| formula | system | functional | remark | minimum C-Si distance from the solute [Å] | minimum C-Mo distance from the solute [Å] | Q$_{Bader}$(C solute) [e] | V$_{Vor}$(C solute) [Å^3] |
|---|---|---|---|---|---|---|---|
| C-for-Si substitution at the commensurate interface of tetragonal MoSi$_{2}$(110) with two-layer graphene | most favourable site, one solute atom every 0.71 nm², surface cells coinciding 4:13, rotation angle 13.9°, graphene strained 2.1%/1.8% | r2SCAN+rVV10 | an idealized interface, with no sites tried inside the graphene | 1.85 | 2.12 | -1.67 | 14.9 |